Computed values

Formula; Space group; System; Method; Remark; Result
LaCeH4; R-3m, No. 166; -; LAK; doubtful: it includes the strain energy of another functional's geometry; E_f -0.71 eV atom⁻¹
Co2MoTa3(110) slab; Fmm2, No. 42; 8.5 Å film; GGA-PBEsol; -; work function Φ 4.44 eV